Crystal & Space group & Method & Result \\
\hline
tetragonal LaTiPd2 & P4/mmm & rev-vdW-DF2 & electronic DOS in a window of about ±0.2 eV centered on the Fermi energy 0.890 states/eV per atom; mean carrier speed at the Fermi energy 3.687 10⁵ m/s \\
CrRh & P4/mmm & DFT-PBEsol & electronic DOS in a window of about ±0.2 eV centered on the Fermi energy 0.886 states/eV per atom; mean carrier speed at the Fermi energy 4.290 10⁵ m/s; isotropic shear modulus μ (Hill approximation) 166.8 GPa; VRH Young's modulus 420.3 GPa; second-order elastic constant C11 604.5 GPa; second-order elastic constant C12 80.70 GPa \\